bare Ru(0001), surface Ru atom (bonded to 9 Ru, and to C and Al of the adsorbate; 0.1 Å above the adsorbate-free surface's top heavy atom; one of 2 alike) beside intact adsorbed AlEt3, coverage 0.99 per nm² by RPBE ΔSCF on r2SCAN+rVV10 geometries (remark: its lab check passed, but had no case like this; partly dissociated, with a bond stretched by over 18%) -> Ru 3d5/2 core-level binding energy relative to EF (calibrated against one experimental peak) 279.75 eV, Ru 3d5/2 CLS relative to the substrate component -0.25 eV